DFT results

TaPd3 (Pmmn) was studied in PBEsol, where its K0 equals 236 GPa.

A (100) film of Pt3Ni (about 8 Å thick) was studied in WC, where its work function equals 5.49 eV.